Calculated properties

Task: estimate the r2SCAN result for KNaBa4C12H7 in P3m1.
Answer: bulk modulus 65 GPa

Q: What does r2SCAN+rVV10, against HSE06's band edges give for Sn on Sb's site in TlSbO2 in C2/c?
A: The dopant acceptor level above the valence-band top is 0.68 eV and the defect's deepest level, from the nearer band edge is 0.68 eV.

Q: What does r2SCAN give for Sc8Hf6N9 in No. 166?
A: The shear modulus is 100 GPa and the Young's modulus is 250 GPa.

Task: estimate the r2SCAN+rVV10 result for CsHf4Ti2Si10Te2 in Pmm2 (remark: with spin-orbit coupling).
Answer: energy above competing phases 41 meV/atom

Task: estimate the r2SCAN result for AcRhGe3 in I4mm.
Answer: density 8.79 g/cm³, cohesive energy 4.89 eV/atom and states at Fermi level 0.315 per eV per atom

Q: What does r2SCAN give for pseudobrookite-type Al2TiO5?
A: The volume is 10.2 Å³/atom.

Q: What does r2SCAN give for interstitial H in AuGaAl in F-43m?
A: The binding energy of one added H atom is -1.02 eV, the volume that one added H atom takes up is 6.1 Å³ and the change of the cell's net moment with one H atom added is 0.00 μB.

Task: estimate the r2SCAN+rVV10 result for Ac4AsP3 in Pm-3m.
Answer: magnetic moment 0.00 μB/atom